Simulation summary

F6Lu2O3W in P3c1
functional: HSE06 hybrid DFT
calculated least direct gap: 5.78 eV

SrMgBiH in P3m1
functional: r2SCAN meta-GGA
calculated least direct gap: 2.15 eV

CsICl4 in I4/mcm
functional: HSE06 hybrid DFT
calculated least direct gap: 3.48 eV

Ga2SbP in I-42d
functional: HSE06 hybrid DFT
calculated least direct gap: 1.58 eV
density: 5.01 g/cm³
energy above competing phases: 39 meV/atom

ZrP2O7 in R-3
functional: HSE06 hybrid DFT
calculated least direct gap: 6.70 eV

LiNaTe in F-43m
functional: HSE06 hybrid DFT
calculated least direct gap: 3.35 eV

CsH4In in R3m
functional: HSE06 hybrid DFT
calculated least direct gap: 5.67 eV

Li2Sb2Th in P-3m1
functional: HSE06 hybrid DFT
calculated least direct gap: 1.40 eV

Sr3SnSe4 in R3m
functional: HSE06 hybrid DFT
calculated least direct gap: 1.21 eV

Pb2MgTeO6 in R3
functional: HSE06 hybrid DFT
calculated least direct gap: 4.38 eV

Au3KS2 in P-3m1
functional: HSE06 hybrid DFT
calculated least direct gap: 2.76 eV

Ag2GeO6W in R3
functional: r2SCAN meta-GGA
calculated least direct gap: 1.75 eV

Li4P2Sr in P63/mmc
functional: HSE06 hybrid DFT
calculated least direct gap: 2.30 eV

Ba2CaTi3O9 in Pmm2
functional: DFT-LDA
calculated least direct gap: 2.31 eV

NdTe2Tl in R-3m
functional: HSE06 hybrid DFT
remark: 4f levels left out
calculated least direct gap: 1.82 eV

F2O3ScTa in Cc
functional: HSE06 hybrid DFT
calculated least direct gap: 5.28 eV
calculated band gap with spin-orbit coupling: 5.19 eV

O16Se3Te3Ti2 in R-3
functional: HSE06 hybrid DFT
calculated least direct gap: 4.00 eV
calculated band gap with spin-orbit coupling: 3.99 eV
density: 4.51 g/cm³
energy above competing phases: 22 meV/atom

O6SY2 in C2/c
functional: HSE06 hybrid DFT
calculated least direct gap: 7.07 eV

GaNOZn in Pmn21
functional: HSE06 hybrid DFT
calculated least direct gap: 2.63 eV

S2TeZr in P21/m
functional: HSE06 hybrid DFT
calculated least direct gap: 0.82 eV

Ga2InS3 in Cm
functional: r2SCAN meta-GGA
calculated least direct gap: 1.86 eV

Cl12I8Sn3 in C2
functional: HSE06 hybrid DFT
calculated least direct gap: 2.17 eV

ZnBe2Cl6 in Ibam
functional: HSE06 hybrid DFT
calculated least direct gap: 6.76 eV

KZnAuCl4 in C2
functional: r2SCAN+rVV10
calculated least direct gap: 3.89 eV